First-principles data

a-InGaZnO₄ surface at a coverage of 6.9 OH/nm², band of the Ga-O stretch of OH bonded to Ga (one mode per cell) at the reacting site before the step O-SiH3* + H2O → O-SiH2(OH)* + H2 (earlier: SiH3(NiPr2) binds at O-H and loses NiPr2 as HNiPr2), 1.2 nm² cell / DFT-PBEsol (remark: not checked against measurements; one small patch, and a learned potential made the glass; rough, from few k-points) / in-plane IR intensity per cell (x + y) 150 km/mol
OH-terminated α-cristobalite SiO₂(101) with 4.9 single Si-OH groups per nm², band of the Hf-Cl stretch of Cl bonded to Hf (one mode per cell) at the reacting site after the step Zr-O-H* + HfCl4 → Zr-O-HfCl3* + HCl (earlier: ZrCl4 binds at O-H and loses Cl as HCl, then H2O replaces the grafted group's Cl with OH, releasing HCl (three times)), 1.6 nm² cell / DFT-PBEsol (remark: not checked against measurements; the product may have lower forms; less sure, as it couples to atoms that were held; rough, from few k-points) / in-plane IR intensity per cell (x + y) 53 km/mol
β-Si₃N₄(0001) surface terminated with 6.0 NH₂ and 6.0 NH per nm², band of the symmetric N-H stretch of NH2 bonded to Si (one mode per cell) at the reacting site before the step N-H* + N-Hf(NH2)3* → (N)2Hf(NH2)2* + NH3 (earlier: HfCl4 binds at N-H and loses Cl as HCl, then NH3 replaces the grafted group's Cl with NH2, releasing HCl (three times)), 1.5 nm² cell / r²SCAN+rVV10 (remark: not checked against measurements) / absolute IR intensity A per cell (E-field perpendicular to the surface) 2.9 km/mol
bare Si(100), with buckled dimers (p(2×2)), band of the rock of CH2 bonded to C and N (mixed with the rock of CH3 bonded to C; 4 modes per cell) at the reacting site after the step Hf(NEtMe)4 → Hf(NEtMe)3* + NEtMe*, 1.2 nm² cell / rev-vdW-DF2 (remark: not checked against measurements; the product may have lower forms) / absolute IR intensity A per cell (E-field perpendicular to the surface) 2.0 km/mol